First-principles data

We ran r²SCAN on NaBeSi2P (P3m1, No. 156) and found that its average volume per atom is 18 Å³/atom.